crystal	symmetry	theory	volume [Å³/atom]
Li$_3$Ru	Cmcm	DFT (r2SCAN)	16.5